Calculated properties

Compound; Symmetry; System; Method; Remark; Result
7 atomic planes of B1 TaN(111), Ta-terminated, between CsCl-type RuSi(110) electrodes; -; bottom-to-top order, 8:11:8 commensurate interface supercell (surface cells per layer), max. strain 3.6%, layer-to-layer twist of close-packed rows 8°, then 8°; r2SCAN + Landauer transport; "this method missed its lab check on sharp joins of pure metals; an idealized interface"; "areal resistance 6.53 fΩ m²; mean electron reflection probability 71.7 %; specific Landauer conductance (per unit area) 0.1097 ×10¹⁵ S/m²"
wurtzite GaN; P63mc; As on Ga's site, net spin 0 μB at charge +2 and 1 μB at charge +1; HISS; one charge is never the lowest (negative U); "mass-weighted displacement ΔQ between charge states +2 and +1 2.36 amu^½ Å; largest shift in atomic position between the relaxed +2 and +1 charge states 0.43 Å"
overlayer of SiH on Si-terminated MnP-type RhSi(011) (axes b < a < c); -; 1.58 nm² surface supercell; rev-vdW-DF2; -; "electron work function at a surface coverage of 7.6 nm⁻² 4.58 eV; mean Bader partial charge summed over each adsorbate, at 7.6 adsorbates per square nanometer 0.25 e; electron work function at a surface coverage of 10.1 nm⁻² 4.53 eV; mean Bader partial charge summed over each adsorbate, at 10.1 adsorbates per square nanometer 0.21 e; electron work function at a surface coverage of 12.6 nm⁻² 4.62 eV; mean Bader partial charge summed over each adsorbate, at 12.6 adsorbates per square nanometer 0.14 e"
single SnTe sheet adopting the SnS crystal structure; -; biaxially strained by -2%, homogeneous polarization reversal with the lattice clamped; DFT (r2SCAN); not checked against measurements; polarisation switching barrier 10.72 meV per 4-atom cell
ZnInGaO4 (IGZO); R3m; gallium-site tungsten (W(Ga)); hybrid DFT (HSE06); -; "zero-phonon line (ZPL) for hole capture at q = +2 2.09 eV; dFC (hole capture, initial charge state +2) 1.00 eV; mean phonon energy ħω for hole capture at q = +2 83 meV; lower limit of the Huang-Rhys parameter for hole capture at q = +2 12.0; classical hole capture barrier (q = +2) 0.30 eV; Eem (radiative h⁺ capture, initial charge +2) 1.09 eV"
the gas-phase reaction Ru(C2H5)Cp(CO)2 + cyclo[OSiH2OSiH2OSiH2OSiH2] → Ru(OSiH2OSiH2OSiH2OSiH2CH2CH3)Cp(CO)2; -; "second reactant: a molecular model of a siloxane ring of four Si; surface modeled: silica"; PBE0-D3(BJ)//ωB97X-D3(BJ); not checked against measurements; H(products) − H(reactants) at 298 K 87.6 kJ mol⁻¹
zb-ZnO:Cd with Cd on 8.33% of cation sites; -; zero pressure, one Zn44Cd4O48 SQS; DFT-PBEsol; not checked against measurements; a lattice parameter 4.587 Å
the gas-phase reaction AlH3(N(CH3)3) → AlH3 + N(CH3)3; -; -; CCSD(T)//PBE0-D3(BJ); the same calculation in ωB97M-V missed its lab check; 298 K enthalpy of reaction 138.4 kJ mol⁻¹